Crystal, System, Method, Remark, Surface energy γ (mean of both faces) [J m-2], Relative energy with the bulk monoclinic (P21/c) phase set to zero [meV per cation], Parent-crystal ΔE vs. bulk monoclinic (P21/c) [meV per cation], Magnitude of the vacuum-level step across the film [eV]
unsupported 8-cation-layer Hf0.5Zr0.5O2 (110) slab cleaved from the monoclinic P21/c phase, "Hf/Zr/Hf/Zr plane sequence, bare faces", PBEsol on r2SCAN+rVV10 geometries, not checked against measurements, 1.45, 432.4, 0.1, 0.04